compound	symmetry	system	method	atomic volume [Å3/atom]
YSc4InN6	C2/m	under biaxial strain of +0.8% in the (001) plane	DFT (PBEsol)	12.1
cubic MgTi2O4	-	pressurized to 5 GPa	GFN1-xTB (tight binding)	8.9